HISS run on GaAlNAs (Pmn21), (100) surface plane, 8.7 Å thick film finished: electron affinity (EA) = 3.50 eV
HSE06 run on Ba2Pt4InSn (P-3m1), (10-10) surface plane, 4.0 Å thick film finished: electron work function = 2.51 eV
HSE06 run on Mg3IrCu2 (P-3m1) (remark: doubtful: it includes the strain energy of another functional's geometry) finished: ΔE_f = -0.23 eV/atom
r2SCAN run on LuF3 (Pm-3m) finished: a-axis length = 4.265 angstrom
HSE06 run on Sr3TaTi2O9 (P-3m1), neutral Ta-on-Ti antisite, 45-atom cell, from the pure elements (remark: doubtful: it includes the strain energy of another functional's geometry) finished: formation enthalpy = 1.81 eV
HSE06 run on MgScGa (P63/mmc), neutral Ga-on-Sc antisite, 36-atom cell finished: N(E) within ~0.4 eV of E_F = 0.298 states/eV per atom
PET-OMat-S (machine-learned potential) run on MgSc3In (Cmcm), (001) surface plane, 7.0 Å thick film finished: surface energy per unit area = 1.04 J/m²
PBEsol run on AgCoF4 (Cmmm), zinc at the cobalt position, substituted fraction x = 1/4 (remark: not the ground state; doubtful: the moment doesn't fit the electron count, so bands are partly filled on this k-mesh) finished: calculated largest gap near E_F = 0.742 eV, calculated highest occupied to lowest unoccupied eigenvalue gap = 0.000 eV
PBEsol run on Mg2Ir3Sb (P-3m1) finished: ΔE_f = -0.27 eV/atom
r2SCAN run on MoCr4 (I4/m), (110) surface plane, 9.1 Å thick film finished: surface energy per unit area = 3.65 J/m²
HISS run on GaAlSe3, neutral selenium monovacancy (next to 2 Al and 1 Ga) in a sheet, calculated in a cell of 60 atoms (remark: doubtful) finished: ionisation energy = 6.33 eV
r2SCAN run on YPt2Pd3 (R-3m) finished: ΔE_f = -0.63 eV/atom
PBEsol run on Ga2In8AsP3Sb6 (Pm) finished: calculated energy band gap = 0.00 eV
PBEsol+DMFT run on Y2MnNi3Ga4 (P-4m2) finished: max. long-lived d moment (PM state) = 3.230 μ_B, largest equal-time local magnetic moment of any d shell = 3.453 μ_B
PBEsol run on InNiO3 (Pnma) (remark: doubtful) finished: volume = 10.0 A^3/atom
SCAN run on antifluorite dimagnesium carbide, (111) surface plane, 9.4 Å thick film (remark: doubtful: it includes the strain energy of another functional's geometry) finished: surface energy per unit area = 1.00 J/m²